First-principles data

Task: estimate the DD-PBE0 on HSE06 geometries result for the O_N–Si_B pair in c-BN (charge +1, spin 1/2, about Cs symmetry, nucleus: B with 4 N at 1.53 to 1.57 Å, 2.51 Å from the atom with the most spin, mean of 2 alike) (remark: this charge is never the stable one).
Answer: isotropic ¹¹B hyperfine coupling a 11.3 MHz, axial ¹¹B hyperfine coupling b (A∥ = a + 2b) 0.94 MHz, quadrupole coupling eQVzz/h of ¹¹B 0.49 MHz and net spin on the atom (in its Voronoi cell) 0.018 electrons